When BaCa2Te3 in P-3m1 is calculated with r²SCAN and r²SCAN+rVV10, the static k value is 11.4.
We ran r²SCAN + SOC on CrB-type ZrSi (remark: The undoped crystal's own electrons and holes change the coefficient by 10 μV/K or more up to 10²¹ per cm³ at 300 K, up to 10²¹ at 600 K and up to 10²¹ at 900 K, and the second set's often at heavier doping and lower temperature too. Those values, of which some even have their sign reversed, hang on the overlap, and on giving electrons and holes the same relaxation time. HSE06 gives these bands no gap) and found that its intrinsic carrier concentration n_i at room temperature is 1.5e+21 cm⁻³, its intrinsic carrier concentration n_i at T = 600 K is 1.6e+21 cm⁻³ and its intrinsic carrier concentration n_i at T = 900 K is 1.7e+21 cm⁻³.
We ran r2SCAN meta-GGA on Gd2SnS5 in Pbam and found that its mean vibrational frequency is 191 cm^-1, its Debye temperature θ_D from the average phonon frequency is 366 K, its maximum phonon gap width Δω_max is 0 cm^-1, its vibrational zero-point energy is 35.4 meV/atom and its specific heat at constant volume at 298 K is 0.310 J g⁻¹ K⁻¹.
When Sn5Se5S in C2/m is calculated with r²SCAN+rVV10 (remark: has imaginary modes), the most negative phonon frequency is -77 cm^-1 and the high-frequency edge of the phonon DOS is 191 cm^-1.
We ran r2SCAN meta-GGA on rhombohedral perovskite BiAlO3 and found that its vibrational frequency with the highest IR intensity is 127 cm^-1, its maximum IR mode intensity is 1297 km/mol, its total infrared absorption intensity is 5258 km/mol and its frequency of the highest polar LO mode is 685 cm^-1.
When ZnRh2Te4 in Fd-3m (at T = 300 K) is calculated with r²SCAN+rVV10, the phonon frequency below which 50% of the heat is carried for a grain size of 100 nm is 53 cm^-1 and the phonon frequency below which 90% of the heat is carried for a grain size of 100 nm is 121 cm^-1.
We ran r2SCAN meta-GGA on BaMg2Si2O7 in C2/c (at T = 600 K) and found that its lattice thermal conductivity (κ_l) along [100] is 1.1 W/m-K, its lattice thermal conductivity along [010] is 1.6 W/m-K and its LTC along the c-axis is 1.5 W/m-K.
We ran HSE06 hybrid DFT on electrons as charge carriers in ErCl3 in C2/m and found that its Seebeck coefficient (1e+18 cm⁻³ doping, 600 K) is -711 uV/K, its Seebeck coefficient (1e+19 cm⁻³ doping, 600 K) is -513 uV/K, its Seebeck coefficient (1e+20 cm⁻³ doping, 600 K) is -318 uV/K and its Seebeck coefficient (1e+21 cm⁻³ doping, 600 K) is -139 uV/K.
When InAsS4 in I-4 is calculated with r²SCAN+rVV10 and r²SCAN, the maximum longitudinal piezoelectric coefficient e_33* is 0.14 C/m², the piezoelectric coefficient d_33 maximized over crystal orientation is 4.8 pC/N, the maximum piezoelectric strain constant in shear is 22.9 pC/N, the hydrostatic piezoelectric strain coefficient (magnitude) is 0.0 pC/N, the highest longitudinal piezoelectric coefficient g is 58.0 mV m/N and the maximum piezoelectric coupling k² for the thickness mode is 0.4 %.
We ran r2SCAN meta-GGA on Mg2Ge2As3P in C2 and found that its high-frequency edge of the phonon DOS is 381 cm^-1, its highest zone-centre LO frequency is 381 cm^-1, its mean vibrational frequency is 206 cm^-1, its Debye temperature θ_D from the average phonon frequency is 395 K, its maximum phonon gap width Δω_max is 24 cm^-1 and its vibrational zero-point energy is 38.2 meV/atom.
We ran r²SCAN and r²SCAN+rVV10 on Bi3AsS6 in Cmc21 and found that its ion-clamped dielectric constant is 11.5, its ionic dielectric constant is 29.7, its RI is 3.38, its Δn is 0.199, its normal-incidence reflectance below the band gap is 0.296 and its electronic dipole polarizability is 47.4 Å³ per formula unit.
When LaAu3F12 in R-3c is calculated with r2SCAN meta-GGA, the vibrational frequency with the highest IR intensity is 581 cm^-1, the maximum IR mode intensity is 1111 km/mol, the total infrared absorption intensity is 3940 km/mol and the frequency of the highest polar LO mode is 656 cm^-1.
When holes in MoO3 in Pnma is calculated with HSE06 + SOC, the Seebeck coefficient (1e+18 cm⁻³ doping, 900 K) is 855 uV/K, the Seebeck coefficient (1e+19 cm⁻³ doping, 900 K) is 657 uV/K, the Seebeck coefficient (1e+20 cm⁻³ doping, 900 K) is 458 uV/K and the Seebeck coefficient (1e+21 cm⁻³ doping, 900 K) is 261 uV/K.
We ran r²SCAN and HSE06 on Sr2RhRuO8 in P1 (remark: signs depend on the cell's orientation) and found that its piezoelectric constant d21 is -11.5 pC/N, its piezoelectric constant d22 is 16.0 pC/N, its piezoelectric constant d23 is -2.2 pC/N, its piezoelectric constant d24 is -0.7 pC/N, its piezoelectric constant d25 is -7.0 pC/N and its piezoelectric constant d26 is -3.7 pC/N.
We ran r²SCAN+rVV10 and r²SCAN on SnGeO3 in R-3 and found that its average longitudinal optical (LO) phonon energy is 70 meV.
When HgSnS in P3m1 is calculated with HSE06 + SOC, the intrinsic carrier concentration n_i at room temperature is 2e+14 cm⁻³, the intrinsic carrier concentration n_i at T = 600 K is 2e+17 cm⁻³ and the intrinsic carrier concentration n_i at T = 900 K is 2.7e+18 cm⁻³.
We ran r²SCAN + SOC on mobile holes (h⁺) in Mg6CdZnO8 in P4/mmm and found that its Seebeck coefficient (1e+18 cm⁻³ doping, 600 K) is 575 uV/K, its Seebeck coefficient (1e+19 cm⁻³ doping, 600 K) is 377 uV/K, its Seebeck coefficient (1e+20 cm⁻³ doping, 600 K) is 179 uV/K and its Seebeck coefficient (1e+21 cm⁻³ doping, 600 K) is 29 uV/K.
We ran r²SCAN + SOC on electrons in As2Se3 in R-3m (remark: The undoped crystal's own electrons and holes change the coefficient by 10 μV/K or more up to 10¹⁸ per cm³ at 600 K and up to 10¹⁹ at 900 K, and the second set's often at heavier doping and lower temperature too. Those values hang on the gap, and on giving electrons and holes the same relaxation time. r2SCAN usually makes a gap too narrow. HSE06 gives these bands a gap of 0.74 eV) and found that its maximum S²σ/τ at room temperature for abs(S) ≥ 100 μV/K is 10 ×10¹⁰ W/(m K² s) and its maximum S²σ/τ at 600 K for abs(S) ≥ 100 μV/K is 41 ×10¹⁰ W/(m K² s).
We ran r²SCAN + SOC on GaAl2P3 in Cc and found that its intrinsic thermopower along the most conductive direction at 900 K is -240 uV/K, its Seebeck coefficient S of the undoped material at 900 K along the axis of second-highest conductivity is -216 uV/K and its Seebeck coefficient α without doping (third most conductive axis, T = 900 K) is -186 uV/K.
When BiCdSe2I in C2/m (at T = 300 K) is calculated with r²SCAN+rVV10, the median mean free path Λ of thermal energy carriers is 8.9 nm, the median v_g (heat carriers) is 1.4 km s⁻¹ and the thermal-conductivity-weighted median phonon lifetime is 6.7 ps.
When (NH4)2NaFeF6 in Fm-3m is calculated with r²SCAN+U, the average volume per atom is 8.6 Å³/atom.
We ran r2SCAN meta-GGA on AgCuCdSiS4 in I-4 and found that its max. thickness-shear k² is 3.8 %, its max. e31,f (clamped film) is 0.35 C/m² and its maximum piezoelectric energy-harvesting figure of merit (FOM) is 1.4 GPa.
When electrons as charge carriers in K2P2S6 in Immm is calculated with r²SCAN + SOC, the Seebeck coefficient (1e+18 cm⁻³ doping, 900 K) is -694 uV/K, the Seebeck coefficient (1e+19 cm⁻³ doping, 900 K) is -496 uV/K, the Seebeck coefficient (1e+20 cm⁻³ doping, 900 K) is -299 uV/K and the Seebeck coefficient (1e+21 cm⁻³ doping, 900 K) is -108 uV/K.
When electrons in ScSbO4 in Cmmm is calculated with r²SCAN + SOC, the Seebeck coefficient (1e+18 cm⁻³ doping, 300 K) is -370 uV/K, the Seebeck coefficient (1e+19 cm⁻³ doping, 300 K) is -184 uV/K and the Seebeck coefficient (1e+20 cm⁻³ doping, 300 K) is -55 uV/K.
When Zn5In2Te8 in I-4m2 is calculated with r²SCAN+rVV10 and r²SCAN, the vibrational frequency with the highest IR intensity is 154 cm^-1, the maximum IR mode intensity is 351 km/mol, the total infrared absorption intensity is 2022 km/mol and the frequency of the highest polar LO mode is 215 cm^-1.
When mobile holes (h⁺) in Bi2PdO4 in P4/ncc is calculated with r²SCAN + SOC (remark: The undoped crystal's own electrons and holes change the coefficient by 10 μV/K or more up to 10¹⁹ per cm³ at 300 K, up to 10²⁰ at 600 K and up to 10²⁰ at 900 K, and the second set's often at heavier doping and lower temperature too. Those values hang on the gap, and on giving electrons and holes the same relaxation time. r2SCAN usually makes a gap too narrow. HSE06 gives these bands a gap of 1.43 eV), the Seebeck coefficient (1e+18 cm⁻³ doping, 900 K) is 10 uV/K, the Seebeck coefficient (1e+19 cm⁻³ doping, 900 K) is 23 uV/K, the Seebeck coefficient (1e+20 cm⁻³ doping, 900 K) is 132 uV/K and the Seebeck coefficient (1e+21 cm⁻³ doping, 900 K) is 130 uV/K.
We ran HSE06 + SOC on electrons as charge carriers in cubic double perovskite Pb2MgWO6 and found that its Seebeck coefficient (1e+18 cm⁻³ doping, 900 K) is -769 uV/K, its Seebeck coefficient (1e+19 cm⁻³ doping, 900 K) is -571 uV/K, its Seebeck coefficient (1e+20 cm⁻³ doping, 900 K) is -375 uV/K and its Seebeck coefficient (1e+21 cm⁻³ doping, 900 K) is -194 uV/K.
We ran r2SCAN meta-GGA on Sr6MnN5 in P63/mcm and found that its high-frequency edge of the phonon DOS is 714 cm^-1, its highest zone-centre LO frequency is 712 cm^-1, its mean vibrational frequency is 237 cm^-1, its Debye temperature θ_D from the average phonon frequency is 455 K, its maximum phonon gap width Δω_max is 189 cm^-1 and its vibrational zero-point energy is 44.1 meV/atom.
When ZnSO4 in Cmcm is calculated with r2SCAN meta-GGA, the ion-clamped dielectric constant is 2.90, the ionic dielectric constant is 6.99, the RI is 1.70, the Δn is 0.028, the normal-incidence reflectance below the band gap is 0.068 and the electronic dipole polarizability is 6.17 Å³ per formula unit. In experiments on ZnSO4 (zincosite), the refractive index is 1.669 (at 589 nm, single value).
When ThHTeI in R3m is calculated with r²SCAN+rVV10, the 1D u_rms(Th) at 298 K is 0.089 Å, the 1D u_rms(H) at 298 K is 0.158 Å, the 1D u_rms(Te) at 298 K is 0.101 Å and the 1D u_rms(I) at 298 K is 0.110 Å.
We ran HSE06 + SOC on half-Heusler ScPtSb in F-43m and found that its thermopower of the undoped material at 600 K assuming DOS-proportional scattering is 648 uV/K and its thermopower of the undoped material at 900 K assuming DOS-proportional scattering is 436 uV/K.
We ran r²SCAN+U on Bi2CuFeO6 in R3 (remark: without LO-TO splitting) and found that its highest optical phonon frequency at Γ is 598 cm^-1.